| formula | case | theory | remark | initial-state Si 2p CLS vs. the mean line of the defect-free Si interior [eV] | Si 2p BE shift due to core-hole screening, relative to the mean line inside the Si in the absence of the defect [eV] |
|---|---|---|---|---|---|
| Si4O5N2 layer on the (001) surface of silicon | Si atom (bonded to 3 O at 1.59 to 1.84 Å and 1 N at 1.67 Å; 2.8 Å from the defect's centre; 2.2 Å into the amorphous Si4O5N2 from the interface) at an O vacancy (charge +1; spin moment 1 μB; 4.7 Å into the amorphous Si4O5N2 from the interface) in a stack | PBEsol ΔSCF on HSE06 geometries | atoms' shifts narrowly missed their lab check; one small model of the interface; atoms move off their sites; a bond of the stack has broken; the frozen core made Si's shifts 12% too large in test molecules; includes this model's interface dipole | 2.46 | 1.65 |